Within r2SCAN, the (104)[010] symmetric tilt boundary of C11b-WSi2 (remark: not checked against measurements) is found to have a γ_GB of 1.870 J/m2 and a GB excess volume per unit area of 0.22 Å.

CH3C(CH2)CH3/RuSi(110) (CsCl-type, Ru/Si-terminated) was studied in optB88-vdW//rev-vdW-DF2 (remark: the same calculation in rev-vdW-DF2 missed its lab check on binding energies), where its harmonic Gibbs free energy of adsorption at 10 Pa and 200 °C equals 0.48 eV, its harmonic Gibbs free energy of adsorption at 10 Pa and 300 °C equals 0.74 eV and its harmonic Gibbs free energy of adsorption at 10 Pa and 400 °C equals 1.00 eV.

The complex formed by a N-site vacancy and a H interstitial in wurtzite GaN (net spin 0 μB at charge +2 and 1 μB at charge +1) was studied in r2SCAN (remark: one charge is never the lowest (negative U); such energies were too low in their lab check), where its Franck-Condon photoionization energy for electron release from charge +1 equals 1.69 eV and its classical (Franck-Condon) emission energy for radiative hole capture at charge +1 equals 0.68 eV.

An O atom (bonded to 3 In and 1 Ga; 2.62 Å from the defect) at interstitial H (charge +1; as a hydroxyl; nearest metals Zn at 2.2 Å, Ga at 2.4 Å, Zn at 2.4 Å, In at 2.6 Å and In at 2.8 Å) in amorphous In-Ga-Zn-O (In:Ga:Zn = 2:1:1) was studied in LAK on r2SCAN geometries (remark: such values missed their lab check; a learned potential made the glass), where its nuclear quadrupole coupling constant C_Q of ¹⁷O equals -1.95 MHz.